Simulation summary

Within PBEsol, ordered ZnS0.5Te0.5 (No. 160) (remark: without LO-TO splitting) is found to have a top zone-centre optical mode of 298 1/cm.